First-principles data

CNO2Sc4(100) surface (space group I4/mmm) (t_film = 11.2 Å) was studied in r²SCAN, where its mean distance to the closest neighbouring atom equals 2.198 Å, its height difference between the highest and lowest nuclei in the film equals 9.164 Å and its shortest nearest-neighbor distance equals 2.145 Å.
Pb4S2Se3Sn(11-20) surface (space group R-3m) (t_film = 6.4 Å) was studied in r²SCAN, where its mean distance to the closest neighbouring atom equals 2.742 Å, its height difference between the highest and lowest nuclei in the film equals 4.323 Å and its shortest nearest-neighbor distance equals 2.551 Å.